DFT results

At the DFT (PBEsol) level, HfNbF6 (hafnium niobium fluoride) (space group Fm-3m) shows an atomic volume of 17.6 Å^3/atom.
According to MACE-MPA-0 (machine-learned potential), the La-Mg-Au-Ag compound LaMgAuAg (space group R3m) (remark: without LO-TO splitting) has a highest optical phonon frequency at Γ of 213 1/cm.